WMn2Si (Fm-3m, No. 225), (110) surface, d_slab = 10.1 Å by vdW-DF2 (remark: doubtful) -> WF 4.98 eV
ordered Mg0.5Zn1.5AgF5 (Cm, No. 8) by PET-MAD-S 1.6 (machine-learned potential) -> volume per atom 12.7 Å3/atom
Y3LaO6 (R-3, No. 148) by PBEsol -> volume per atom 15.5 Å3/atom
K2HTiF7 (P21/m, No. 11), substitutional vanadium impurity at the titanium site, on 1 of 4 sublattice sites by r2SCAN+D3(BJ) (remark: doubtful: it relaxed to a cell whose proportions differ from the given one's by over 8%) -> total spin magnetic moment of the cell 1 μ_B, maximum local spin moment 0.832 μ_B